According to r2SCAN, the (21-30) surface of Nb2Mn3Al [P63/mmc] has a surface energy of 2.3 J/m2.
At the r2SCAN level, the (10-10) surface of KLaAg6Sc3TaO12 [P312] (remark: may be polar) shows a surface energy of 0.9 J/m2.
At the r2SCAN level, the (2-1-13) surface of KFeO2 [R3] (remark: perhaps lowered by a distortion) shows a surface energy of 0.6 J/m2.
According to r2SCAN, the (001) surface of Cs3LiSr6Si16 [I-42d] (remark: may be polar) has a surface energy of 0.4 J/m2.
At the PBEsol level, the (130) surface of barium copper titanium telluride (BaCuTiTe3) [#63] shows a surface energy of 0.4 J/m2.
According to r2SCAN, the (01-15) surface of Y2Fe3Ru [R-3m] has a surface energy of 1.6 J/m2.
At the r2SCAN level, the (001) surface of Mn2TiSi [I4/mmm] shows a surface energy of 1.7 J/m2.
At the r2SCAN level, the (101) surface of chromium germanide (Cr3Ge) [#123] shows a surface energy of 1.6 J/m2.
At the r2SCAN level, the (0001) surface of gallium vanadium sulfide (Ga2V4S7) [#160] shows a surface energy of 0.0 J/m2.
At the r2SCAN level, the (061) surface of scandium nickel phosphide (ScNi4P2) [#65] (spin polarisation off) shows a surface energy of 1.6 J/m2.
At the r2SCAN+rVV10 level, a CsRb2TlAt4(12-38) slab [#166] shows a surface energy of 0.2 J/m2.
At the r2SCAN level, the (10-12) surface of BaSr2O3 [P-3m1] shows a surface energy of 0.5 J/m2.
According to r2SCAN+rVV10, the (1-10) surface of AlSi5B23 [P1] (remark: may be polar) has a surface energy of 2.1 J/m2.
According to r2SCAN+rVV10, a LaNdMn2As2Te2(110) slab [#25] has a surface energy of 1.2 J/m2.
According to r2SCAN, the (103) surface of Mn3Cu2 intermetallic [#139] has a surface energy of 1.9 J/m2.
At the r2SCAN level, an Ag2RuCO2F6(011) slab [#2] shows a surface energy of 0.1 J/m2.